Simulation summary

At the mBEEF level, In₃MgBa₂ (Cm) shows an average DOS within approximately ±0.2 eV of the Fermi level of 0.489 states/eV per atom.
At the MS1 level, Fe2CoPd2Ni (P4mm) shows an average DOS within approximately ±0.2 eV of the Fermi level of 0.748 states/eV per atom, a spin polarization near the Fermi level of -56.30 % and a maximum spin magnetic moment on a single atom of 3.115 μ_B.